Simulation summary

Compound, Symmetry, System, Theory, Remark, Result
SrWON₂, "P1, No. 1", "W_Sr, site at 0.74 0.77 0.75, multiplicity 1, Wyckoff letter a", HSE, -, (4+/2+) defect level above the top of the valence band 1.08 eV; (4+/2+) defect level below the bottom of the conduction band 0.33 eV
beta-NaFeO2-type MgSiN₂, -, "(110) face, MgN termination above Mg", r²SCAN, -, "surface relaxation Δz of the outer N atoms (relative to the slab center, outward positive) 0.11 Å; surface relaxation Δz of the outer Mg atoms (relative to the slab center, outward positive) 0.13 Å"
SrP3, C2/m, "C on P's site, site 4i at 0.33 0 0.34, in the growth that favours it most", r2SCAN with HSE06 band edges, further charges may be stable, "defect formation energy ΔHD,q (q = +1, EF = EV) 2.46 eV; defect formation energy ΔHD,q (q = -1, EF = EV) 2.48 eV"
AlSnSbO₆, "P3̄1c, No. 163", V_Al, r2SCAN with HSE06 band edges, further charges may be stable, "zero-phonon line (ZPL) for electron capture at q = 0 1.92 eV; lattice relaxation energy for electron capture by the 0 charge state 0.60 eV; average phonon energy ⟨ħω⟩ for electron trapping at a defect of charge 0 62 meV; lower limit on the Huang–Rhys factor for electron capture by a center of charge 0 9.7; classical electron capture barrier ΔEb (initial charge 0) 0.72 eV; free-to-bound emission peak (radiative electron capture, initial q = 0) 1.32 eV"
Pd3Se, Cmcm, "(001) surface, ending in Pd2Se over Pd", r²SCAN, -, work function φ 5.21 eV
K₃Al₂As₃ (potassium aluminum arsenide), "P2₁/m, No. 11", Alᵢ, r2SCAN+rVV10 with HSE06 band edges, -, number of unpaired electrons in the +3 charge state 0.00; number of unpaired electrons in the +2 charge state 1; number of unpaired electrons in the +1 charge state 0.00; number of unpaired electrons in the 0 charge state 1; number of unpaired electrons in the -1 charge state 0.00
LaOS, Cmce, "F on O's site, in the growth that favours it most", r2SCAN with HSE06 band edges, further charges may be stable, defect formation energy at mid-gap 1.19 eV
LiBO₂, "I4̄2d, No. 122", Mn_Li, r2SCAN with HSE06 band edges, further charges may be stable, number of unpaired electrons in the -4 charge state 2
wurtzite GaN, -, nearest-neighbor Sc_Ga–V_Ga pair, HSE, Sc_Ga–v_Ga can rearrange into a lower defect, (2-/3-) defect level above the top of the valence band 2.17 eV; (2-/3-) defect level below the bottom of the conduction band 1.03 eV
BP0.246As0.754, F-43m, random alloy, r²SCAN, -, average first-neighbour B–P interatomic distance 1.99 Å; average first-neighbour B–As interatomic distance 2.06 Å
KSb₂Se₄, "P1̄, No. 2", "(011) face, Se termination above Se and K, from the bulk band edges", HSE, -, ionization energy 4.91 eV
β-PbO, -, V_O, HSE, further charges may be stable, (2+/0) defect level above the top of the valence band 1.99 eV; (2+/0) defect level below the bottom of the conduction band 0.97 eV